Crystal & System & Method & Remark & Result \\
\hline
pristine ZrN (100) facet & surface Zr atom (bonded to 6 N; 2.3 Å below the surface's top heavy atom; one of 13 alike) & r2SCAN ΔSCF on r2SCAN+rVV10 geometries & its lab check passed, but had no case like this; its calibration, in a metal, may not carry over & core-level Zr 3d5/2 binding energy (from the Fermi level, calibrated to one measured line) 179.58 eV \\
S–Y pair (neutral atoms, isolated) & putative electronic ground state & scalar-relativistic r2SCAN & - & energy of the next electron configuration found above the lowest (0.2 Å apart) 0.88 eV; energy of the next electron configuration found above the lowest (0.25 Å apart) 0.85 eV; energy of the next electron configuration found above the lowest (0.3 Å apart) 0.76 eV; energy of the next electron configuration found above the lowest (0.35 Å apart) 0.76 eV; energy of the next electron configuration found above the lowest (0.4 Å apart) 0.84 eV; energy of the next electron configuration found above the lowest (0.7 Å apart) 0.68 eV \\